Calculated properties

Within PBE+D3(BJ), In at the Cd position (In_Cd) in CdPbSSe [No. 160] (sublattice concentration 1/7) (remark: doubtful: it includes the strain energy of another functional's geometry) is found to have a substitution energy of 0.32 eV. V substituting for W in W2B [I4/mcm] (1 in 16) was studied in SevenNet-0 (machine-learned potential), where its substitution energy equals -0.44 eV.